formula  symmetry  system  functional  remark  ¹⁷O HFC principal value A_ii (lowest in magnitude) [MHz]  ¹⁷O A-tensor eigenvalue of intermediate magnitude [MHz]  principal component of A(¹⁷O) with the largest absolute value [MHz]  core-polarization contribution to the ¹⁷O isotropic hyperfine coupling constant [MHz]
α-alumina  -  pair made of N replacing O and a vacancy on the O sublattice, charge 0, spin 1/2, about C1 symmetry, nucleus: O with 4 Al at 1.88 to 2.00 Å, 1.94 Å from the atom with the most spin  HSE06  -  -24.7  -24.8  -37.9  2.94
monoclinic hafnium oxide  -  vacancy on the O sublattice, charge +1, spin 1/2, on the O site with 3 Hf at a mean 2.08 Å, about C1 symmetry, nucleus: O with 3 Hf at 2.05 to 2.11 Å, 3.65 Å from the atom with the most spin  HSE06  -  -6.98  -7.18  -16.1  2.19
alpha-quartz silica  #154  pair made of Al replacing Si and N replacing O, charge 0, spin 1, about C1 symmetry, nucleus: O with 2 Si at 1.59 to 1.63 Å, 2.72 Å from the atom with the most spin  HSE06  -  -1.35  -1.85  -4.75  0.86
monoclinic zirconia  -  Fe replacing Zr, charge +1, spin 5/2, about C1 symmetry, nucleus: O with 1 Fe at 2.22 Å and 2 Zr at 2.25 to 2.28 Å, 2.22 Å from the atom with the most spin  HSE06  -  1.95  10.3  -67.3  23.9
beta-Ga2O3  C2/m  vacancy of Ga, charge -1, spin 1, on the Ga site with 4 O at a mean 1.84 Å, about C2h symmetry, nucleus: O with 2 Ga at 1.97 to 1.98 Å, with the most spin, mean of 2 alike  HSE06  -  43.4  44.6  -159  58.0
ordered Hf₀.₅Zr₀.₅O₂  #7  Ga replacing Hf, polar orthorhombic phase, Hf and Zr in alternate (001) planes, charge -2, spin 1/2, about C1 symmetry, nucleus: O with 1 Hf at 2.01 Å, 1 Zr at 2.10 Å and 1 Ga at 2.12 Å, 2.12 Å from the atom with the most spin  HSE06  this charge is never the stable one  -51.7  -52.0  -69.8  3.86
hexagonal La2O3  P-3m1  interstitial O, charge -1, spin 1/2, about C2h symmetry, nucleus: O with 6 O at 2.45 to 2.63 Å and 6 La at 2.65 to 2.69 Å, part of the defect and with the most spin  HSE06  this charge is never the stable one  75.8  76.9  -273  101
wurtzite zinc oxide  #186  pair made of Ga replacing Zn and a vacancy on the Zn sublattice, charge +1, spin 1, about Cs symmetry, nucleus: O with 4 Zn at 1.95 to 1.99 Å, 3.02 Å from the atom with the most spin, mean of 2 alike  HSE06  -  0.84  0.87  -8.51  2.59